First-principles data

[r²SCAN+rVV10] clean p(2×2)-reconstructed Si(100) surface with buckled dimers, 1.18 nm² cell: valence band maximum of the slab's upper half relative to vacuum = -5.34 eV, CBM of the slab's upper half vs. vacuum = -4.99 eV
[HSE06//r²SCAN+rVV10] (10-10)-oriented β-phase Si3N4 with 3 F in place of each of 1.5 N atoms per nm² of its originally bare surface, 1.32 nm² cell (remark: a rebuilt layer, which a real surface needn't reach): valence band maximum of the slab's upper half relative to vacuum = -7.17 eV, CBM of the slab's upper half vs. vacuum = -2.77 eV
[HSE06//r²SCAN+rVV10] initially clean wurtzite ZnO(10-10) surface after adsorption of 6.0 HBr molecules per nm², 1.34 nm² cell (remark: a rebuilt layer, which a real surface needn't reach): valence band maximum of the slab's upper half relative to vacuum = -7.69 eV, CBM of the slab's upper half vs. vacuum = -5.73 eV
[r²SCAN+rVV10] a rearranged form of bare monoclinic HfO2(001), after replacing 0.9 O per nm² by S, 1.05 nm² cell: valence band maximum of the slab's upper half relative to vacuum = -7.24 eV, CBM of the slab's upper half vs. vacuum = -3.35 eV